solid V(C9H18N)4 (C9H18N has SMILES CC(C)(C)C(=[N-])C(C)(C)C), molecular crystal, space group Pnna, 4 formula units per primitive cell by PBE0-D4//rev-vdW-DF2 (remark: the same calculation in rev-vdW-DF2 missed its lab check on differences between like compounds) → sublimation energy excluding zero-point and thermal contributions 134.9 kJ/mol, enthalpy of sublimation at 298 K, estimated as the static sublimation energy minus 2RT 129.9 kJ/mol, ΔE_disp (D4 part of the static sublimation energy) 173.7 kJ/mol
Si vacancy with 3 added H atoms near the Si4O5N2/Si(001) interface, 1.0 Å into the Si from interface 1 by HSE06 (remark: one site in one model; this method missed its lab check) → isotropic hyperfine coupling constant A_iso of the 29Si nucleus with the most spin density, charge state +2 -213.6 MHz
AlH(CH3)2* + NiCl2* → AlH(CH3)2Cl* + NiCl* on Ni2Al3(10-11) (Al termination) by rev-vdW-DF2 (remark: this method missed its lab check) → barrier height from the separately adsorbed reactants 0.33 eV
an extra Be atom in organosilicate glass (SiCOH) with CH2 as a quarter of its bridges, charge 0, mean over cells' lowest sites by DD-PBE0 on r2SCAN geometries (remark: not checked against measurements; the glass is a bond-switching model) → E_sol vs. isolated Be atom -2.77 eV
In-Ga-Zn oxide (amorphous, 4:1:1 metal atomic ratio), O atom (bonded to 2 In, 1 Ga and 1 Zn at 2.00 to 2.24 Å), defect-free, quenched sample 6 by HSE06 on r2SCAN geometries (remark: such values missed their lab check; a learned potential made the glass) → ¹⁷O quadrupolar coupling constant C_Q -3.35 MHz
hydroxylated rutile SnO2(110), with 4.7 terminal OH and 4.7 bridging OH per nm², surface Sn atom (bonded to 5 O, and to O of the adsorbate; 1.9 Å below the adsorbate-free surface's top heavy atom) beside the adsorbed product of the step OH* + H2O2 → OOH* + H2O, coverage 0.78 per nm² by r2SCAN ΔSCF on r2SCAN+rVV10 geometries (remark: its lab check passed, but had no case like this; its calibration, in a metal, may not carry over; the product may have lower forms) → Sn 3d5/2 core ionization energy (relative to the vacuum level of the surface with no adsorbate, calibrated using one experimental peak) 492.10 eV
F-43m GaP with [Be_Ga] = 1.5×10²¹ cm⁻³ (6.25% of Ga sites), periodic array of neutral dopants, at the undoped r2SCAN lattice, no spin-orbit coupling by r²SCAN (remark: not checked against measurements) → position of the L conduction-band minimum relative to Ec before doping 0.186 eV, dopant-induced change in the L-valley offset from the conduction band edge -0.002 eV, undoped-host Γ-valley offset EΓ − Ec 0.485 eV, change from undoped to doped in the band-edge-referenced energy of the conduction valley at k = 0 0.010 eV
orthorhombic HfO2 (#29), C dopant on an O site paired with a Sr dopant on a Hf site, in its lowest form at each charge by r²SCAN (remark: the supercell may bias an open shell's anisotropy; not checked against measurements) → ∂E^f/∂ε_biax, (001) plane, tensile ε > 0, q = -1, EF = VBM -245 meV/%, slope of defect formation energy vs. tensile strain, uniaxial stress along [100], charge -1, Fermi level at the valence band edge -80 meV/%
AlN(10-10), with one NH2 on each top Al and one H on each top N, etch step *Al + *NH2 + HCl(g) → *Al-Cl + NH3(g) (HCl turning NH2 into NH3; once the site has reacted with 1 HCl), 0.93 nm² cell by RPBE//r2SCAN+rVV10 (remark: not checked against measurements; a better way to the gas may need less; includes a rearrangement after desorption; includes the relief of any strain from the step before) → E_des of the gaseous product -2.69 eV
O-vacancy–Cl complex near the interface of HfO2 on SiO2 on Si(001), 0.1 Å into the amorphous SiO2 from interface 1, the upper (001) face of Si against SiO2 by r²SCAN (remark: one site in one model; the passivant doesn't stay bonded at the defect; its rebonding leaves an atom further out short of a bond; not checked against measurements) → Eb(Cl) at constant q = 0 (vs. free Cl atom, Eb > 0 means bound) 2.12 eV
amorphous SiO2 surface with Si-CH3 species at an areal density of 4.1 nm⁻², C atom (in C12H28HfO4; bonded to H, O and 2 C; one of 4 alike) of reacted Hf(OiPr)4 (split into C9H21HfO3 (on O) and C3H7O (on Si)), coverage 0.34 per nm² by r2SCAN+rVV10 (remark: one small patch, and a learned potential made the glass; other products may be lower) → C–H bond length 1.10 Å, C–O bond length 1.42 Å, carbon–carbon bond length 1.52 Å, Δz above the uppermost heavy atom of the adsorbate-free surface 1.8 Å
shorted thin-film capacitor of wurtzite-structured Al0.67Sc0.33N(0001) with Ta-terminated TaN(111) as top and bottom electrodes, 8 cation planes thick, ordered alloy with zigzag chains of the rarer cation, rock-salt TaN strained to fit the film, abrupt single-domain model, polarized from bottom to top, with one N vacancy in the outermost layer at the bottom interface, one per 55 Å², neutral cell, planes counted from the interface that the polarization points away from by r2SCAN+rVV10 (remark: not checked against measurements; the electrode is strained by up to 5.4%; an electrode reconstructed) → DOS at the Fermi level in cation layer 1 0.043 per eV per cation, DOS at the Fermi level in cation layer 2 0.0047 per eV per cation, DOS at the Fermi level in cation layer 3 0.00065 per eV per cation, DOS at the Fermi level in cation layer 4 0.00011 per eV per cation, DOS at the Fermi level in cation layer 5 0.00015 per eV per cation, DOS at the Fermi level in cation layer 6 0.0014 per eV per cation
gas-phase formation of RuClI(CO)3 and HCl from RuCl2(CO)3 and HI by protonolysis by CCSD(T)//ωB97X-D3(BJ) (remark: the same calculation in ωB97M-V missed its lab check on transition metals' reaction enthalpies) → ΔHr(T = 298 K) -40.0 kJ/mol
cubic AlAs (#216), in tension along [211], other stresses relaxed by r²SCAN → ρv² of the slowest elastic wave at 17.5% elongation 11.6 GPa
amorphous phase of Ga2O3, reaction Ga-O + NH3 → Ga-NH2 + H-O of one molecule with one Ga-O bond, at the bond with the lowest transition state found by rev-vdW-DF2 on r2SCAN+rVV10 geometries (remark: barely checked against measurements; a learned potential made the glass; probably about 0.2 eV too low, to judge by coupled cluster on molecules; the search is unsure in glasses with a metal; the attacked bond doesn't fully break) → reaction barrier measured from the molecule's most stable state beside the bond 0.91 eV
OH/H-terminated GaAs(110) (one OH on each surface Ga, one H on each surface As), gain peak (mostly the O-H stretch of OH bonded to Ga; the higher in wavenumber of 2 such) in the infrared difference spectrum (after less before, reacting groups only, field normal to the surface, 20 cm-1 line width) of the step O-H* + MoO2Cl2 → O-MoO2Cl* + HCl, 1.4 nm² cell by r2SCAN+rVV10 (remark: not checked against measurements; the product may have lower forms) → integrated absorption intensity A gained per cell, as for one IR line of equal height 12 km/mol